{"formula": "Al3Zr7N11", "sg": "P31m, trigonal", "case": "wavelength: 555, thickness: 200", "xc": "r2SCAN, for the best-conducting or the mean polarisation", "remark": "above a zero of ε1 at 0.43 eV that is too damped to count", "E_pl of the lowest plasmon mode (best-conducting or average polarization) [eV]": 16.06}
{"formula": "TaSe2 (tantalum diselenide)", "sg": "R-3m, rhombohedral", "xc": "r2SCAN, for the best-conducting or the mean polarisation", "remark": "above a zero of ε1 at 2.38 eV that is too damped to count", "E_pl of the lowest plasmon mode (best-conducting or average polarization) [eV]": 20.53}
{"formula": "ScCu3Al2", "sg": "P63/mmc", "xc": "r2SCAN, for the best-conducting or the mean polarisation", "remark": "above a zero of ε1 at 2.34 eV that is too damped to count", "E_pl of the lowest plasmon mode (best-conducting or average polarization) [eV]": 14.90}
{"formula": "PtAu2Al6", "sg": "P-3m1, trigonal", "xc": "r2SCAN, for the best-conducting or the mean polarisation", "E_pl of the lowest plasmon mode (best-conducting or average polarization) [eV]": 2.55}
{"formula": "Cu5Al9TiS20", "sg": "R-3m, rhombohedral", "case": "wavelength: 555, thickness: 200", "xc": "r2SCAN, for the best-conducting or the mean polarisation", "remark": "above a zero of ε1 at 1.35 eV that is too damped to count", "E_pl of the lowest plasmon mode (best-conducting or average polarization) [eV]": 20.01}
{"formula": "CaMgAu4", "sg": "F-43m", "xc": "r2SCAN, for the best-conducting or the mean polarisation", "remark": "above a zero of ε1 at 5.20 eV that is too damped to count", "E_pl of the lowest plasmon mode (best-conducting or average polarization) [eV]": 9.06}
{"formula": "K6AlAs2", "sg": "Ibam, orthorhombic", "case": "wavelength: 555, thickness: 200", "xc": "r2SCAN, for the best-conducting or the mean polarisation", "remark": "above a zero of ε1 at 1.29 eV that is too damped to count", "E_pl of the lowest plasmon mode (best-conducting or average polarization) [eV]": 7.37}
{"formula": "SrPd2Al2", "sg": "P4/nmm, tetragonal", "xc": "r2SCAN, for the best-conducting or the mean polarisation", "remark": "above a zero of ε1 at 4.73 eV that is too damped to count", "E_pl of the lowest plasmon mode (best-conducting or average polarization) [eV]": 11.81}